DFT results

r2SCAN+rVV10 run on fluorinated monoclinic ZrO2(001), with 7.5 bridging F per nm², after adsorbing 5.6 HF per nm², 1.07 nm^2 surface supercell (remark: a rebuilt layer, which a real surface needn't reach; from a provisional projection) finished: mean F-Zr ICOHP for added F bonded to 1 Zr = -5.62 eV, ICOBI_avg (F–Zr) for added F with 1 F–Zr bonds = 0.68